{"compound": "Ca₃Bi₂Te₆", "space_group": "R-3m", "system": "carriers: electrons, per-atom: 0.05", "method": "r2SCAN meta-GGA", "r2SCAN superconducting transition temperature at a doping of 0.05 electrons per atom [K]": 2.8, "superconducting T_c from an anisotropic r2SCAN calculation with 0.05 extra electrons/atom [K]": 3.6, "EPC constant λ at an n-type doping level of 0.05 electrons/atom (r2SCAN)": 0.77, "logarithmic average phonon frequency ω_log at a doping of 0.05 electrons per atom in r2SCAN [meV]": 5.9}
{"compound": "CaCdTaN₃", "space_group": "Cc", "system": "carriers: electrons, per-atom: 0.05", "method": "r2SCAN meta-GGA", "r2SCAN superconducting transition temperature at a doping of 0.05 electrons per atom [K]": 1.9, "superconducting T_c from an anisotropic r2SCAN calculation with 0.05 extra electrons/atom [K]": 1.7, "EPC constant λ at an n-type doping level of 0.05 electrons/atom (r2SCAN)": 0.55, "logarithmic average phonon frequency ω_log at a doping of 0.05 electrons per atom in r2SCAN [meV]": 12.4}
{"compound": "ordered NdDyBiO₄Br₀.₅Cl₀.₅", "space_group": "P4mm", "system": "carriers: electrons, per-atom: 0.05", "method": "r2SCAN meta-GGA", "r2SCAN superconducting transition temperature at a doping of 0.05 electrons per atom [K]": 2.0, "superconducting T_c from an anisotropic r2SCAN calculation with 0.05 extra electrons/atom [K]": 2.0, "EPC constant λ at an n-type doping level of 0.05 electrons/atom (r2SCAN)": 0.51, "logarithmic average phonon frequency ω_log at a doping of 0.05 electrons per atom in r2SCAN [meV]": 16.6}
{"compound": "HgNbHSe₂", "space_group": "P-6m2", "system": "carriers: electrons, per-atom: 0.05", "method": "r2SCAN meta-GGA", "r2SCAN superconducting transition temperature at a doping of 0.05 electrons per atom [K]": 3.8, "superconducting T_c from an anisotropic r2SCAN calculation with 0.05 extra electrons/atom [K]": 4.0, "EPC constant λ at an n-type doping level of 0.05 electrons/atom (r2SCAN)": 0.58, "logarithmic average phonon frequency ω_log at a doping of 0.05 electrons per atom in r2SCAN [meV]": 17.5}